First-principles data

PBE0-D3(BJ)/SMD//B3LYP-D4 gives Si-Si bond cleavage in Si(SiH3)(OH)2-SiH3 (a cluster model of silicon) by F⁻ in aqueous solution (6 added explicit waters, c(etchant) = 1 mol/L, along the associative path) (remark: this method missed its lab check) a Gibbs free energy of association of the separated reactants into the reactant complex at 25 °C of -2.0 kJ mol⁻¹, a first transition-state free energy referenced to the reactants at infinite separation (silicon–fluorine bond formation, 25 °C) of 38.8 kJ mol⁻¹, a ΔG of the first intermediate (adduct) vs. separated reactants at 25 °C of 21.2 kJ mol⁻¹, a G_rel of the second TS (Si–Si bond rupture, 25 °C, zero at the isolated reactants) of 39.2 kJ mol⁻¹, a G_rel of intermediate 2 after bond scission and attachment of a new group to the center (25 °C, reference: separated reactants) of 20.4 kJ mol⁻¹ and a Gibbs free energy change at 25 °C from the isolated reactants to the third transition state (transfer of hydrogen) of 16.5 kJ mol⁻¹. LC-ωPBE-D3(BJ)/SMD//B3LYP-D4 gives the aqueous cleavage of the Si-N bond of SiF2-NH in the ring SiF2NH(SiH2NH)3 (a cluster model of silicon nitride) by F⁻ (3 further explicit waters, etchant at 1 mol/L, associative path) (remark: this method missed its lab check) a Gibbs free energy of association of the separated reactants into the reactant complex at 25 °C of 26.3 kJ mol⁻¹, a ΔG‡(TS1) vs. separated reactants (Si–O formation + H transfer, 25 °C) of 58.9 kJ mol⁻¹, a ΔG of the first intermediate (adduct) vs. separated reactants at 25 °C of 29.4 kJ mol⁻¹, a Gibbs energy ΔG of transition state 2 (transfer of hydrogen) relative to the infinitely separated reactants at 25 °C of 45.4 kJ mol⁻¹, a Gibbs free energy change from the separated reactants to the second intermediate, an adduct, at 25 °C of 15.1 kJ mol⁻¹ and a Gibbs free energy of the third intermediate (adduct) relative to the separated reactants at 25 °C of 14.9 kJ mol⁻¹. r²SCAN-D4/SMD//B3LYP-D4 predicts that the aqueous cleavage of the Ge-Ge bond of Ge(OGeH3)3-GeH3 (a cluster model of germanium under its native oxide) by HF (3 added explicit waters, c(etchant) = 1 mol/L, along the associative path) (remark: this method missed its lab check) has a Gibbs free energy of association of the separated reactants into the reactant complex at 25 °C of 14.5 kJ mol⁻¹, a G(TS1) − ΣG(isolated reactants) at 25 °C (Ge–F bond formation and 2 H transfers) of 38.8 kJ mol⁻¹, a ΔG of the first intermediate (adduct) vs. separated reactants at 25 °C of 36.1 kJ mol⁻¹, a G_rel of the second TS (Ge–Ge bond rupture, 25 °C, zero at the isolated reactants) of 150.2 kJ mol⁻¹, a G_rel of intermediate 2 after bond scission and attachment of a new group to the center (25 °C, reference: separated reactants) of 134.6 kJ mol⁻¹ and a Gibbs free energy of TS3 (2 H transfers) relative to the separated reactants at 25 °C of 133.1 kJ mol⁻¹. ωB97M-V/C-PCM//B3LYP-D4 gives the Si–Ge oxidation reaction between HO2⁻ and the Si(OH)2F–GeH3 molecular cluster model of SiGe in aqueous solution (3 extra explicit H2O, [etchant] = 1 M, multistep oxidation pathway) (remark: this method missed its lab check) a Gibbs free energy of association of the separated reactants into the reactant complex at 25 °C of -28.8 kJ mol⁻¹, a relative Gibbs energy of the intermediate adduct (25 °C, separated reactants taken as zero) of -39.1 kJ mol⁻¹, a ΔG(isolated reactants → TS2) at 25 °C (Ge-O forms while Si-Ge and O-O break in TS2) of -5.0 kJ mol⁻¹ and a ΔG(separated reactants → product complex) at 25 °C of -485.1 kJ mol⁻¹. r²SCAN-D4/SMD//B3LYP-D4 gives the aqueous-phase reaction of H2O with Si(SiH3)F2-SiH3 (Si cluster model) that breaks the Si-Si bond (model with 6 extra explicit waters, reacting associatively in pure water) (remark: this method missed its lab check) a Gibbs free energy of association of the separated reactants into the reactant complex at 25 °C of 21.7 kJ mol⁻¹, a ΔG‡(TS1) vs. separated reactants (Si–O formation + H transfer, 25 °C) of 30.2 kJ mol⁻¹, a ΔG of the first intermediate (adduct) vs. separated reactants at 25 °C of 9.0 kJ mol⁻¹, a G_rel of the second TS (Si–Si bond rupture, 25 °C, zero at the isolated reactants) of 59.8 kJ mol⁻¹, a G_rel of intermediate 2 after bond scission and attachment of a new group to the center (25 °C, reference: separated reactants) of 49.9 kJ mol⁻¹ and a ΔG(separated reactants → product complex) at 25 °C of -96.4 kJ mol⁻¹. ωB97M-V/SMD//B3LYP-D4 gives Hf(OH)F2–OHf(OH)3 + H2O (aqueous Hf–O cleavage, HfO2 cluster model) (hydrolysis pathway, in pure water, 3 extra water molecules treated explicitly) (remark: this method missed its lab check; includes the metal's uptake of water; the metal may hold too few waters; forms with a further bridge, which can be much lower, were left out) a Gibbs free energy of association of the separated reactants into the reactant complex at 25 °C of -134.4 kJ mol⁻¹, an activation free energy ΔG‡ for breaking the Hf-O bond at 25 °C (referenced to infinitely separated reactants) of -71.6 kJ mol⁻¹ and a ΔG(separated reactants → product complex) at 25 °C of -88.3 kJ mol⁻¹. ωB97M-V/SMD//B3LYP-D4 gives the aqueous cleavage of the Si-O bond of Si(OH)3-OSO2OH (a cluster model of SiO2 in sulfuric acid) by HO2⁻ (keeping its O-O bond) (3 further explicit waters, etchant at 1 mol/L, associative path) (remark: this method missed its lab check) a Gibbs free energy of association of the separated reactants into the reactant complex at 25 °C of -127.7 kJ mol⁻¹, a first transition-state free energy referenced to the reactants at infinite separation (silicon–oxygen bond formation, 25 °C) of -90.3 kJ mol⁻¹, a ΔG of the first intermediate (adduct) vs. separated reactants at 25 °C of -94.1 kJ mol⁻¹, a Gibbs free energy of TS2 (2 H transfers) relative to the separated reactants at 25 °C of -89.6 kJ mol⁻¹, a Gibbs free energy change from the separated reactants to the second intermediate, an adduct, at 25 °C of -90.7 kJ mol⁻¹ and a ΔG(TS3, Si–O cleavage) vs. separated reactants at 25 °C of -80.8 kJ mol⁻¹. r²SCAN-D4/SMD//B3LYP-D4 gives SiH(OH)2-SiH3 + OH⁻ + N(CH3)4⁺ (aqueous Si–Si cleavage, Si cluster model) (associative route in 1 M pre-associated etchant with 3 extra explicit solvent waters) (remark: this method missed its lab check) a Gibbs free energy of association of the separated reactants into the reactant complex at 25 °C of -28.0 kJ mol⁻¹, a ΔG of the first intermediate (adduct) vs. separated reactants at 25 °C of 4.8 kJ mol⁻¹, a G_rel of the second TS (Si–Si bond rupture, 25 °C, zero at the isolated reactants) of 11.0 kJ mol⁻¹, a G_rel of intermediate 2 after bond scission and attachment of a new group to the center (25 °C, reference: separated reactants) of -33.7 kJ mol⁻¹, a Gibbs free energy change at 25 °C from the isolated reactants to the third transition state (transfer of hydrogen) of -36.9 kJ mol⁻¹ and a ΔG(separated reactants → product complex) at 25 °C of -128.6 kJ mol⁻¹.